DFT results

compound  symmetry  method  volume per atom [A^3/atom]
Ga4InSb5  Imm2, No. 44  GGA-PBEsol  29.7
PtNiNb  Pmmn, No. 59  SevenNet-l3i5 (machine-learned potential)  14.9